hybrid DFT (HSE06) run on Sr2MnN2O8 (space group C2/m) finished: average of the 4 shortest interatomic distances from the Mn site = 2.063 Å
DFT (r2SCAN) run on ordered Mg0.5Zn1.5MnSSe2 (space group Cm) finished: average of the 4 shortest interatomic distances from the Mn site = 2.504 Å
DFT (r2SCAN) run on vanadium manganese carbide (V2Mn2C3) (space group C2/m) finished: average of the 4 shortest interatomic distances from the Mn site = 2.020 Å
DFT (r2SCAN) run on lithium manganese tin sulfide (Li2MnSnS4) (space group Pc) finished: average of the 4 shortest interatomic distances from the Mn site = 2.416 Å